According to optB88-vdW//r2SCAN+rVV10, tricarbonyl(1,3-cyclohexadiene)ruthenium adsorbed on clean W(110) surface (1.13 nm² cell) (remark: not checked against measurements) has a molecular E_ads, negative for exothermic adsorption of -4.69 eV.
According to rev-vdW-DF2//r2SCAN+rVV10, H2 adsorbed on methylated amorphous SiO2 (a model of SiOCH), with 2.8 Si-CH3 and 1.4 OH per nm², carrying the product of C-H* + RuO4 → C-(RuO4·H)* (1.45 nm² cell) (remark: not checked against measurements; one patch of a glass that a learned potential made; the slab may have a lower form) has a molecular E_ads, negative for exothermic adsorption of -0.06 eV.
At the HSE06-D3(BJ)//r2SCAN+rVV10 level, HfCl4 adsorbed on a full inhibitor layer of butylamine (bound by BuNH2 → C4H11N*; 1.7 per nm²), less one molecule per cell, on non-crystalline Si3N4 with 4.3 surface NH2 and 4.3 surface NH per square nanometer (1.16 nm² cell) (remark: not checked against measurements; one patch of a glass that a learned potential made; the slab has a lower form) shows a molecular E_ads, negative for exothermic adsorption of -2.94 eV.
At the optB88-vdW//r2SCAN+rVV10 level, tetrakis(dimethylamido)hafnium adsorbed on a full inhibitor layer of ethanethiol (bound by EtSH → C2H5S* + ½ H2; 6.1 per nm²) on clean Cu(111) surface (1.48 nm² cell) (remark: not checked against measurements) shows a molecular E_ads, negative for exothermic adsorption of -0.70 eV.
At the rev-vdW-DF2//r2SCAN+rVV10 level, (1-ethyl-1,4-cyclohexadiene)(ethylbenzene)ruthenium adsorbed on a full inhibitor layer of trimethoxy(propyl)silane (bound by Si(nPr)(OMe)3 → SiC5H13O2* + CH3O*; 1.7 per nm²) on bare TiN(100) slab (1.78 nm² cell) (remark: not checked against measurements; its electronic state is in doubt) shows a molecular E_ads, negative for exothermic adsorption of -0.60 eV.
At the HSE06-D3(BJ)//r2SCAN+rVV10 level, MoCl5 adsorbed on a full inhibitor layer of butylsilane (bound by SiH3(nBu) + H* → SiC4H11* + H2; 2.7 per nm²) on amorphous Al2O3 surface bearing 7.2 OH groups per nm² (1.11 nm² cell) (remark: not checked against measurements; one patch of a glass that a learned potential made; the slab has a lower form) shows a molecular E_ads, negative for exothermic adsorption of -1.27 eV.
At the r2SCAN+rVV10 level, tetraisopropoxohafnium adsorbed on a full inhibitor layer of (dimethylamino)trimethylsilane (bound by SiMe3(NMe2) → SiC5H14N* + ½ H2; 1.9 per nm²) on clean Ru(0001) surface (1.57 nm² cell) (remark: not checked against measurements) shows a molecular E_ads, negative for exothermic adsorption of -0.43 eV.
According to r2SCAN+rVV10, tricarbonyl(trimethylenemethane)ruthenium adsorbed on a full inhibitor layer of (dimethylamino)trimethylsilane (bound by SiMe3(NMe2) + H* → SiC3H9* + C2H7N; 2.7 per nm²), less one molecule per cell, on amorphous MoO3 with 4.1 OH per nm² (a model of molybdenum's native oxide) (1.46 nm² cell) (remark: not checked against measurements; a structure isn't fully relaxed; one patch of a glass that a learned potential made) has a molecular E_ads, negative for exothermic adsorption of -0.90 eV.
At the optB88-vdW//r2SCAN+rVV10 level, tetrakis(tert-butoxo)hafnium adsorbed on a full inhibitor layer of acetic acid (bound by AcOH + OH* → C2H3O2* + H2O; 6.7 per nm²) on amorphous HfO2 surface bearing 6.7 OH groups per nm² (1.19 nm² cell) (remark: not checked against measurements; crowded by its periodic images; one patch of a glass that a learned potential made) shows a molecular E_ads, negative for exothermic adsorption of -1.60 eV.
At the rev-vdW-DF2//r2SCAN+rVV10 level, HfCl4 adsorbed on a full inhibitor layer of butanethiol (bound by BuSH + OH* → C4H9S* + H2O; 3.1 per nm²) on amorphous Ta2O5 surface bearing 4.7 OH groups per nm² (1.27 nm² cell) (remark: not checked against measurements; one patch of a glass that a learned potential made; the slab has a lower form) shows a molecular E_ads, negative for exothermic adsorption of -1.17 eV.
At the rev-vdW-DF2//r2SCAN+rVV10 level, thiophene adsorbed on clean Mo(110) surface (1.12 nm² cell) (remark: this method missed its lab check on desorption) shows a molecular E_ads, negative for exothermic adsorption of -2.63 eV.
According to rev-vdW-DF2//r2SCAN+rVV10, HfCl4 adsorbed on a full inhibitor layer of acetic acid (bound by AcOH → C2H3O2* + H*; 3.2 per nm²) on bare TiSi2(001) in the C54 phase (1.57 nm² cell) (remark: not checked against measurements; the slab has a lower form) has a molecular E_ads, negative for exothermic adsorption of -1.44 eV.